| Formula | Space group | Functional | Formation enthalpy [eV/atom] |
|---|---|---|---|
| ordered NbTiGe0.5Si0.5 | P4mm | BEEF-vdW | -0.54 |